Calculated properties

When an isolated Cl atom on free-standing pristine single-layer 1H-MoS2 is calculated with transition-state theory on r2SCAN+rVV10 (remark: not checked against measurements; bonds of the sheet break open; new bonds form within the sheet; the atom probably desorbs more easily than it passes; rough, by a factor of ten or more; no tunnelling), the log10 of the rate of crossing the barrier through the sheet in s⁻¹ (from where it lands, 25 °C) is -122.4, the log10 of the prefactor for crossing the barrier through the sheet in s⁻¹ (from where it lands, 25 °C) is 11.1, the log10 of the rate of crossing the barrier through the sheet in s⁻¹ (from where it lands, 400 °C) is -48.0 and the log10 of the prefactor for crossing the barrier through the sheet in s⁻¹ (from where it lands, 400 °C) is 11.2.
We ran transition-state theory on r2SCAN+rVV10 on one Br atom on free-standing graphene with a divacancy whose 4 rim atoms are replaced by N and O in turn (remark: not checked against measurements; bonds of the sheet break open; the atom probably desorbs more easily than it passes; rough, by a factor of ten or more; no tunnelling) and found that its log10 of the rate of crossing the barrier through the sheet in s⁻¹ (from where it lands, 25 °C) is -42.5, its log10 of the prefactor for crossing the barrier through the sheet in s⁻¹ (from where it lands, 25 °C) is 11.2, its log10 of the rate of crossing the barrier through the sheet in s⁻¹ (from where it lands, 400 °C) is -12.5 and its log10 of the prefactor for crossing the barrier through the sheet in s⁻¹ (from where it lands, 400 °C) is 11.3.